Crystal; Symmetry; Functional; CIELAB lightness; Colour parameter a*; Yellowness (b*); Chroma in the CIE L*a*b* colour space
SnZrPo; P4/nmm; r²SCAN+rVV10; 76; 2; 1; 2
cubic Laves phase Co2Nb; -; r²SCAN; 80; 4; 0.00; 4
Sn2Pt9Zr; P4/mmm; r²SCAN; 82; -1; 1; 1
Sc2Zn17; R-3m; r²SCAN; 80; 1; -5; 5
RhNbP2; Pnma; r²SCAN; 73; 0.00; -3; 3
BiTlRbCs; Imm2; r²SCAN+rVV10; 61; -1; -7; 7
Ru2AlSi; P4/mmm; r²SCAN; 62; -5; -11; 12
ordered HfPdCuIn0.5Ga0.5; P-4m2; r²SCAN; 73; 6; 9; 11
RhMoNb14; P4/mmm; r²SCAN; 83; 1; 3; 3
Rh3S4; Fd-3m; r²SCAN; 74; -3; 0.00; 3
Bi5NiBa2; I4mm; r²SCAN+rVV10; 81; 1; 8; 9
Zr5Ge2Si2; Cmce; r²SCAN; 74; 1; 2; 2
Ga2CoLa6; P-62m; r²SCAN; 84; -1; 2; 2
Ca2MgZn; P4/mmm; r²SCAN; 80; -5; -5; 7
NiMg3Y4; P4/mmm; r²SCAN; 75; 1; 1; 2
RhTa2Hf2; I4/mmm; r²SCAN; 78; 3; 0.00; 3
Zn2Ni3La2; C2/m; r²SCAN; 79; 1; -1; 1
RhPt2Bi4; C2/m; r²SCAN; 82; 1; 3; 3
Sc8CS3; R-3m; r²SCAN; 70; 3; 4; 5
Pt9HfSc2; P4/mmm; r²SCAN; 81; 0.00; -2; 2
Zr5Sb3P; P6_3/mcm; r²SCAN; 77; 2; 4; 4
SnLa; Cmcm; r²SCAN; 72; 2; 0.00; 2
Cu8Ni4La; I4/mmm; r²SCAN; 79; 0.00; 1; 1
Zr2B; Cmcm; r²SCAN; 76; 2; 6; 7